DFT results

a P vacancy with added H near the interface of pseudomorphic In0.5Ga0.5As on InP(001), 2.3 Å into the InP from interface 1 / HISS (remark: one site in one model; a metastable level in HSE06; the same calculation in HSE06 missed its lab check) / transition level above valence band of In0.5Ga0.5As (+2/+1): 0.68 eV / transition level above valence band of In0.5Ga0.5As (+1/0): 0.27 eV
near-interface arsenic vacancy at the Al2O3/In0.5Ga0.5As(001) interface with cation termination, 2.0 Å into the In0.5Ga0.5As from interface 1, its upper cation-terminated (001) face against Al2O3 / HISS (remark: one site in one model; one charge is only metastable; includes a wider rearrangement of the stack; the same calculation in HSE06 missed its lab check) / transition level above valence band of In0.5Ga0.5As (+3/+1): -0.31 eV / transition level above valence band of In0.5Ga0.5As (+2/+1): -0.97 eV / transition level above valence band of In0.5Ga0.5As (+1/0): 0.92 eV / transition level above valence band of In0.5Ga0.5As (-1/-2): 2.26 eV / transition level above valence band of In0.5Ga0.5As (-1/-3): 1.89 eV / transition level above valence band of In0.5Ga0.5As (-2/-3): 1.53 eV
an As vacancy near the interface of pseudomorphic In0.5Al0.5As on In0.5Ga0.5As(001), 6.6 Å into the In0.5Ga0.5As from interface 1, at a site bonded to 2 Ga + 2 In / HISS (remark: one site in one model; one charge is only metastable; the defect moves or rebonds away from this site; not converged with the cell's size; the same calculation in HSE06 missed its lab check) / transition level above valence band of In0.5Ga0.5As (-1/-3): 1.28 eV / transition level above valence band of In0.5Ga0.5As (-2/-3): 1.15 eV